PBEsol (partly with r2SCAN force constants) + T-matrix and Boltzmann transport gives interstitial As in 4H-SiC (P63mc) (4H polytype, charge +5, no free-carrier scattering, 1e20 defects/cm³, 300 K, relaxation-time approximation) (remark: the same calculation in r2SCAN missed its lab check on dopants that give free carriers; the defect's scattering is probably a little low; from a small supercell, whose images affect the defect strongly) a phonon frequency at 50% cumulative lattice thermal conductivity of 2.3 THz and a phonon mean free path Λ corresponding to a normalized cumulative thermal conductivity of 50% of 1600 nm.